Calculated properties

## tetragonal TiMoAl6 (P4/mmm), -1.2% (001) biaxial strain
EAM (force field) results
remark: doubtful: it relaxed to a cell whose proportions differ from the given one's by over 8%
strain energy per atom: 1.117 meV/atom
direction-averaged in-plane stress σip (positive for tension): -0.904 GPa

## orthorhombic GeSiO4 (Cmmm), -1.2% [001] uniaxial strain
PBEsol results
strain energy per atom: 2.039 meV/atom
uniaxial tensile stress (negative in compression): -6.266 GPa